DFT results

| crystal | symmetry | case | theory | remark | result |
|---|---|---|---|---|---|
| atomic H adsorbed on Si-terminated CoSi2(111) precovered with 2.7 (Cp) per nm² | - | surface cell area 1.49 nm² | rev-vdW-DF2 | the search may have missed a lower arrangement of the layer | total net Bader charge summed over the adsorbate atoms -0.38 e; change in surface work function after adsorption -0.02 eV; maximum harmonic vibrational wavenumber of the adsorbate 1576 1/cm |
| AlN (0001) face bearing NH₃ on one in four first-layer Al atoms and NH₂ on all the others, once Br has displaced 9.0 NH₂/nm² | - | reaction NH2(surface) + HBr(g) → Br(surface) + NH3(g), 1.00 nm² surface cell | RPBE//r2SCAN+rVV10 | not checked against measurements; a rebuilt layer, which a real surface needn't reach; the polar slab has an unscreened field | ΔEr averaged over the coverage interval starting at 6.0 nm⁻² and ending at this coverage -0.21 eV |
| Ru(cyclo[CH2CHCHCHCHCH])(C6H6) adsorbed on Al/Ru-terminated RuAl(110) | - | - | optB88-vdW//rev-vdW-DF2 | the same calculation in rev-vdW-DF2 missed its lab check; an adsorbate's ring lies on the surface, and has nearly left its metal | formation energy (reference species: Ru(s), CH₄(g), H₂(g)) 11.53 eV |
| the gas-phase dissociation Ti(vinyl)(NMe2)3 → Ti(vinyl)(NMe2)2 + NMe2 | - | - | PBE0-D3(BJ)//ωB97X-D3(BJ) | not checked against measurements | ΔE_diss(0 K) 3.30 eV |
| hexagonal MoP | P6̄m2 | Na solute, Δμi ≤ 0 and vacancy E_f ≥ 0 as the only bounds on the rich limits, no limits from other compounds | r2SCAN | not checked against measurements | Q_int (equilibrium, Mo-rich, from the most stable site) 5.92 eV; Q_int (equilibrium, P-rich, from the most stable site) 7.33 eV |
| bare Ge(100) in the p(2×2) buckled-dimer reconstruction | - | F atom (in F4W; bonded to W; F-W 1.84 Å; one of 2 alike) of the adsorbed product of the step WF5* → WF4* + F* (earlier: WF6 dissociates at its bond to F), 0.78 nm⁻² coverage | r2SCAN on r2SCAN+rVV10 geometries | the product may have lower forms | Q_Bader of F (ground state) -0.57 e; spread of the F 1s initial-state shifts across like atoms (highest minus lowest) 0.19 eV |
| periodic bulk crystal of Al₂O₃ | R-3c | etch reaction 1/2 Al2O3(s) + 3 HCl(g) + 2 N2H4(g) → AlCl3(N2H4)2(g) + 1.5 H2O(g) | HSE06-D3(BJ)//r2SCAN+rVV10 | only r2SCAN+rVV10 has a lab check's verdict | overall reaction energy per atom removed -1.28 eV |
| rearranged form of amorphous Si3N4 with NH2 and NH, then modified (added HF: 6.9 per nm²) | - | recoil ejection of SiF2(NH2)(NH3) from the surface, kick along the outward normal to the group fragment of 1 Si, 2 F, 2 N and 5 H as a whole, which has 1 Si-N bond to the surface and whose Si lies 1.24 Å below the highest atom, 1.16 nm² cell at 0 K | PBEsol on r2SCAN geometries | not checked against measurements; a learned potential made the glass | frozen-atom removal energy (to take neutral fragment of 1 Si, 2 F, 2 N and 5 H far away with every atom frozen) 5.95 eV |
| monoclinic ZrO₂ | P2₁/c | Si_Zr–Si_Zr pair, charge -1, spin 1/2, about C1 symmetry, nucleus: Zr with 7 O at 2.02 to 2.29 Å, 3.26 Å from the atom with the most spin | r2SCAN on HSE06 geometries | not checked against measurements; this charge is never the stable one | ⁹¹Zr nuclear quadrupole coupling constant (NQCC) 23.2 MHz |
| clean Cu(111) | - | C atom (bonded to 3 H and N; one of 8 alike) of intact adsorbed Ge(NMe2)4, 1.14 nm⁻² coverage | r2SCAN ΔSCF on r2SCAN+rVV10 geometries | not checked against measurements | initial-state part of the C 1s shift (relative to C bonded to 3 H and N in gaseous Ge(NMe2)4, after adding the adsorbate-free surface's work function) 1.86 eV |
| monolayer MoS2, with one top S in 16 missing | - | reaction H2 → H* + H* (dissociative adsorption), 1.40 nm² supercell | r2SCAN+rVV10 | a much lower form of the product may exist; a structure isn't fully relaxed | length of the new hydrogen–sulfur bond in the reaction product 1.35 Å; length of the new hydrogen–molybdenum bond in the reaction product 1.86 Å |
| amorphous HfO₂ surface with an OH density of 6.7 nm⁻² | - | reaction O-H* + O-HfCl3* → (O)2HfCl2* + HCl (later ligand exchange; following O-H* + HfCl4 → O-HfCl3* + HCl; the grafted Hf is bonded to one O and one OH of the surface), 1.19 nm² surface cell | rev-vdW-DF2//r2SCAN+rVV10 | not checked against measurements; one patch of a glass that a learned potential made | ΔE_rxn (separated products, best site found) 0.89 eV |